Calculated properties

Within DFT-LDA, Bi substituting for Te (site 3 of 3) in Pb2SeTe (Pm) (1 in 6) is found to have a calculated energy gap between occupied and unoccupied states of 0.000 eV.
Within HSE06 hybrid DFT, N-site As (As_{N}) (site 1 of 8) in In2Ga3Al3N8 (#160) (12.5% As) is found to have a calculated energy gap between occupied and unoccupied states of 0.000 eV.
Ge substituting for Bi in Sr3Bi2Se6 (R-3m) (1 in 6) was studied in HISS, where its calculated energy gap between occupied and unoccupied states equals 0.909 eV, its M_tot per cell equals 1 Bohr magnetons and its highest spin moment of any atom equals 0.222 Bohr magnetons.
Within HSE06 hybrid DFT, a neutral Ba vacancy in BaZnOS (Pca21) (32-atom cell) (remark: doubtful) is found to have a calculated energy gap between occupied and unoccupied states of 0.401 eV.